Ga2AlP2Sb(11-20) surface (space group P3m1), slab thickness = 8.1 Å | rSCAN | ionization energy 5.3 eV
MoPAs (space group Cmc21) | r2SCAN | density of states within about 0.2 eV of the Fermi level 0.161 states/eV per atom